Calculated properties

crystal & space group & functional & remark & result \\
\hline
D022 Al3Ta & I4/mmm & optB88-vdW//rev-vdW-DF2 & not checked against measurements & Gibbs formation energy at 200 °C, harmonic phonons -0.283 eV/atom; Gibbs formation energy at 300 °C, harmonic phonons -0.275 eV/atom; Gibbs formation energy at 400 °C, harmonic phonons -0.268 eV/atom \\
AlPd & P2₁3 & RPBE//rev-vdW-DF2 & not checked against measurements; counts from a falsely ferromagnetic state of an element & Gibbs formation energy at 200 °C, harmonic phonons -0.869 eV/atom; Gibbs formation energy at 300 °C, harmonic phonons -0.866 eV/atom; Gibbs formation energy at 400 °C, harmonic phonons -0.863 eV/atom \\
nickel carbide (Ni₃C) & R3̄c & optB88-vdW//rev-vdW-DF2 & not checked against measurements & Gibbs formation energy at 200 °C, harmonic phonons 0.033 eV/atom; Gibbs formation energy at 300 °C, harmonic phonons 0.030 eV/atom; Gibbs formation energy at 400 °C, harmonic phonons 0.027 eV/atom \\
trimolybdenum phosphide (Mo₃P) & I4̄2m & rev-vdW-DF2 & not checked against measurements & ΔGf at T = 200 °C (harmonic, reference states: solid Mo, black P) -0.354 eV/atom; ΔGf at T = 300 °C (harmonic, reference states: solid Mo, black P) -0.354 eV/atom; ΔGf at T = 400 °C (harmonic, reference states: solid Mo, black P) -0.354 eV/atom \\
Ta₃B₂ & P4/mbm & r2SCAN+rVV10//rev-vdW-DF2 & not checked against measurements & Gibbs formation energy at 200 °C, harmonic phonons -0.741 eV/atom; Gibbs formation energy at 300 °C, harmonic phonons -0.736 eV/atom; Gibbs formation energy at 400 °C, harmonic phonons -0.732 eV/atom \\
V3Al & Pm-3n & RPBE//rev-vdW-DF2 & not checked against measurements; has imaginary modes & Gibbs formation energy at 200 °C, harmonic phonons -0.146 eV/atom; Gibbs formation energy at 300 °C, harmonic phonons -0.148 eV/atom; Gibbs formation energy at 400 °C, harmonic phonons -0.150 eV/atom \\
Al₁₂Mo & Im3̄ & r2SCAN+rVV10//rev-vdW-DF2 & not checked against measurements & Gibbs formation energy at 200 °C, harmonic phonons -0.097 eV/atom; Gibbs formation energy at 300 °C, harmonic phonons -0.094 eV/atom; Gibbs formation energy at 400 °C, harmonic phonons -0.092 eV/atom \\
γ-CuBr & F-43m & optB88-vdW//rev-vdW-DF2 & not checked against measurements & harmonic formation free energy at 200 °C relative to solid Cu and gaseous Br₂ at 1 bar -0.295 eV/atom; harmonic formation free energy at 300 °C relative to solid Cu and gaseous Br₂ at 1 bar -0.266 eV/atom; harmonic formation free energy at 400 °C relative to solid Cu and gaseous Br₂ at 1 bar -0.236 eV/atom \\